First-principles data

Cu2 Nb1 O8 Sm1 Sr2 (I4/mcm, no. 140)
functional: r2SCAN+U
average QTAIM charge of Sr: 1.64 e
average QTAIM charge of Sm: 2.18 e
average QTAIM charge of Cu: 1.11 e
average QTAIM charge of Nb: 2.86 e
average QTAIM charge of O: -1.32 e

Cu5Ag4 (I4/mmm)
functional: r²SCAN
average QTAIM charge of Cu: 0.02 e
average QTAIM charge of Ag: -0.03 e

LaNiZn intermetallic (Pnma)
functional: r²SCAN
average QTAIM charge of La: 1.23 e
average QTAIM charge of Ni: -0.91 e
average QTAIM charge of Zn: -0.32 e

tin bismuth arsenide Sn<sub>3</sub>BiAs<sub>4</sub> (Cmmm)
functional: r2SCAN+rVV10
average QTAIM charge of Sn: 0.74 e
average QTAIM charge of Bi: 0.66 e
average QTAIM charge of As: -0.72 e

RaFeO3 (R3m)
functional: r2SCAN+U
average QTAIM charge of Ra: 1.65 e
average QTAIM charge of Fe: 1.90 e
average QTAIM charge of O: -1.18 e

zirconium cobalt carbide ZrCoC (P-62m)
functional: r²SCAN
average QTAIM charge of Zr: 1.73 e
average QTAIM charge of Co: -0.08 e
average QTAIM charge of C: -1.65 e

La6Ru2Zn (C2/m)
functional: r²SCAN
average QTAIM charge of La: 0.78 e
average QTAIM charge of Ru: -1.63 e
average QTAIM charge of Zn: -1.41 e

NbAl<sub>12</sub> intermetallic (Im-3)
functional: r²SCAN
average QTAIM charge of Nb: -1.29 e
average QTAIM charge of Al: 0.11 e

Sr2Pd3PtZn4 (P-4m2)
functional: r²SCAN
average QTAIM charge of Sr: 1.43 e
average QTAIM charge of Pd: -0.84 e
average QTAIM charge of Pt: -1.03 e
average QTAIM charge of Zn: 0.18 e

bismuth nickel scandium oxide BiNi<sub>2</sub>ScO<sub>6</sub> (R3)
functional: r2SCAN+U
average QTAIM charge of Bi: 2.56 e
average QTAIM charge of Ni: 1.32 e
average QTAIM charge of Sc: 2.13 e
average QTAIM charge of O: -1.22 e

La3Ce2PuN6 (C2/m)
functional: r²SCAN
average QTAIM charge of La: 1.67 e
average QTAIM charge of Ce: 1.85 e
average QTAIM charge of Pu: 1.86 e
average QTAIM charge of N: -1.76 e

lanthanum nickel silver silicide La<sub>2</sub>Ni<sub>4</sub>AgSi<sub>3</sub> (P-4m2)
functional: r²SCAN
average QTAIM charge of La: 1.55 e
average QTAIM charge of Ni: -0.51 e
average QTAIM charge of Ag: -0.33 e
average QTAIM charge of Si: -0.24 e

CaMg<sub>2</sub>Au<sub>4</sub>Al intermetallic (R-3m)
functional: r²SCAN
average QTAIM charge of Ca: 1.43 e
average QTAIM charge of Mg: 1.59 e
average QTAIM charge of Au: -1.59 e
average QTAIM charge of Al: 1.75 e

Pt7ZnBi2P2 (I4/mmm)
functional: r²SCAN
average QTAIM charge of Pt: -0.40 e
average QTAIM charge of Zn: 0.82 e
average QTAIM charge of Bi: 0.69 e
average QTAIM charge of P: 0.31 e

Cu<sub>4</sub>ZnAl<sub>3</sub> intermetallic (Pmma)
functional: r²SCAN
average QTAIM charge of Cu: -0.96 e
average QTAIM charge of Zn: -0.05 e
average QTAIM charge of Al: 1.30 e

Sr<sub>2</sub>(CN<sub>2</sub>)I<sub>2</sub> (C2/m)
functional: r2SCAN+rVV10
average QTAIM charge of Sr: 1.59 e
average QTAIM charge of C: 1.71 e
average QTAIM charge of N: -1.67 e
average QTAIM charge of I: -0.77 e